Simulation summary

Formula & Space group & Case & Functional & Remark & Result \\
\hline
O + Cs system (two neutral atoms in free space) & - & lowest state found, referenced to the free atoms & scalar-relativistic Hartree-Fock & not checked against measurements & interaction energy at a separation of 0.5 Å 877.0 eV; interaction energy at a separation of 0.6 Å 504.2 eV; interaction energy at a separation of 0.7 Å 310.0 eV; interaction energy at a separation of 0.8 Å 196.8 eV; interaction energy at a separation of 0.9 Å 123.0 eV; interaction energy at a separation of 1 Å 75.07 eV \\
amorphous oxide with a metal composition of In:Ga:Zn = 3:2:1 & - & In atom (bonded to 4 O at 1.99 to 2.17 Å), quenched, defect-free, sample ID 2 & LAK on r2SCAN geometries & such values missed their lab check, which had only other elements; a learned potential made the glass & nuclear quadrupole interaction constant C_Q(¹¹⁵In) -338 MHz \\
ordinary-density a-SiO2 from a bond-switching model, with one extra Ca atom & - & charge state +2, averaged over the lowest-energy site in each cell & r²SCAN & this method missed its lab check; the glass is a bond-switching model & NN distance around Ca 2.37 Å \\
the gas-phase dissociation WF2 → WF + F & - & - & r2SCAN-D4//ωB97X-D3(BJ) & not checked against measurements; a ground state's spin is unsure & bond cleavage energy at 0 K 6.02 eV \\
the gas-phase reaction Se(iPr)2 → SeH(iPr) + propene & - & - & transition-state theory on r2SCAN-D4//PBE0-D3(BJ) & not checked against measurements & log10 of the first-order rate coefficient at the high-pressure limit, in s⁻¹, at 200 °C -9.3; log10 of the first-order rate coefficient at the high-pressure limit, in s⁻¹, at 300 °C -5.1; log10 of the first-order rate coefficient at the high-pressure limit, in s⁻¹, at 400 °C -2.2 \\
GaF3 bulk & R-3c & etch reaction GaF3(s) + HI(g) → GaF2I(g) + HF(g) & RPBE//r2SCAN+rVV10 & only r2SCAN+rVV10 has a lab check's verdict & energy change of the overall reaction per etched atom 0.50 eV \\
clean (111) surface of platinum & - & reaction AcOH → OAc* + H* (by O-H scission; AcOH = acetic acid), surface cell area 1.07 nm², p = 10 Pa & transition-state theory on r2SCAN+rVV10 & this method missed its lab check on sticking probabilities; assumes that the H is carried off; its electronic state is in doubt & base-10 logarithm of the per-site net rate in s⁻¹ at 150 °C, assuming no competing reactions 4.2; base-10 logarithm of the per-site net rate in s⁻¹ at 250 °C, assuming no competing reactions 3.5; base-10 logarithm of the per-site net rate in s⁻¹ at 350 °C, assuming no competing reactions 3.0; base-10 logarithm of the per-site net rate in s⁻¹ at 450 °C, assuming no competing reactions 2.7 \\
CH3CH(CH3)NCCHNC(CH3)CH3 adsorbed on the Co/Si termination of CoSi(100) & - & - & RPBE//rev-vdW-DF2 & the same calculation in rev-vdW-DF2 missed its lab check & adsorbate binding energy (negative = attractive) -1.18 eV; energy of formation from CH4(g), NH3(g) and H2(g) 9.85 eV \\
substitutional Ga at the Co site 3.8 Å below the Si-terminated CoSi2(111) surface & - & - & RPBE on rescaled rev-vdW-DF2 geometries & the same calculation in rev-vdW-DF2 missed its lab check on pure metals; the thin clean slab is slightly more stable with its upper planes slid & substitution energy ΔE_sub (Ga source: GaH3 gas minus 3/2 H2, Co sink: bulk ferromagnetic Co) 1.13 eV \\
rhombohedral Ca-Ag-Al compound Ca3Ag2Al7 & R-3m & crystal structure from r2SCAN & PBEsol + Boltzmann transport with a constant mean free path & the same calculation in r2SCAN missed its lab check; the mean Hall coefficient's sign depends on the scattering that is assumed & 295 K ordinary Hall coeff. (low field, B along a, − for electrons, + for holes) -0.484 ×10⁻¹⁰ m³/C; low-field ordinary R_H (295 K, H ∥ c) 1.38 ×10⁻¹⁰ m³/C; direction-averaged initial slope dρ_H/dB of the ordinary Hall resistivity at 295 K (negative if electron-like) 0.136 ×10⁻¹⁰ m³/C \\
aqueous Si(OH)F2-OSiH3 + H3PO4 reaction (Si–O cleavage, SiO2 cluster model) & - & with 3 extra explicit water molecules and 1 M etchant, via an associative route & DLPNO-CCSD(T)/CBS//B3LYP-D4 plus ωB97M-V/SMD solvation & this method missed its lab check; in ωB97M-V/SMD it lies below a neighboring minimum, so is no barrier from that side & Gibbs energy ΔG of transition state 2 (transfer of hydrogen) relative to the infinitely separated reactants at 25 °C 57.6 kJ mol⁻¹ \\
pyridine adsorbed on aminated monoclinic HfO2(001), with 3.8 bridging NH2 and 3.8 bridging OH per nm² & - & not dissociated, surface concentration 0.95E14 cm-2 & RPBE-D3//r2SCAN+rVV10 & not checked against measurements; the surface is metastable, as it has a lower form & electronic adsorption energy ΔE_ads, exothermic negative -0.70 eV \\